Calculated properties

With PET-MAD-S 1.6 (machine-learned potential), we obtain for Bi<sub>2</sub>SnZn (R3m) a shear modulus (Hill average) of 17.01 GPa, a Young's modulus (Hill average) of 44.18 GPa, an elastic constant C11 of 68.11 GPa, an elastic constant C12 of 27.54 GPa, an elastic constant C13 of 19.94 GPa and an elastic constant C33 of 59.58 GPa. With PBE+D3(BJ), we obtain for PbSnO2 (P4/nmm) (-0.8% biaxial strain in the (001) plane) a strain normal to the (001) plane of 0.865 %.